1. Nb8C2N [C2/m]: r2SCAN unscreened plasma energy of free electrons 3.50 eV, least unscreened plasma energy over polarisations 3.37 eV, lowest plasmon 21.02 eV, sunlight absorbed by an opaque piece 41 %, daylight through a 10 nm film 18 %, width of hyperbolic range 0.00 eV
2. monoclinic cesium lanthanum cerium selenide (Cs3La2CeSe6) [C2/m]: r2SCAN+rVV10 magnetisation 0.027 T
3. orthorhombic sodium palladium platinum oxide (NaPdPtO4) [Imma]: r2SCAN energy above hull 22 meV/atom, cohesive energy 4.06 eV/atom, density 7.22 g/cm³, formation energy with spin-orbit coupling -0.902 eV/atom
4. rhombohedral magnesium cadmium selenide (MgCd4Se5) [R3m]: r2SCAN+rVV10 mean Bader basin volume (Mg) 7.0 Å³, mean Bader basin volume (Cd) 22.1 Å³, mean Bader basin volume (Se) 36.8 Å³
5. K2PbVCl8 [P2/m]: HSE06 calculated least direct gap 1.36 eV, calculated band gap with spin-orbit coupling 1.25 eV
6. monoclinic thallium indium gallium chloride (TlIn2GaCl4) [P2/m]: r2SCAN+rVV10 formation energy -0.92 eV/atom
7. Mg6InSn [P-6m2]: r2SCAN volume 22.2 Å³/atom
8. cubic zirconium cobalt boride (ZrCo3B) [Pm-3m]: r2SCAN permittivity at 633 nm (ε1) 11, permittivity at 633 nm (ε2) 20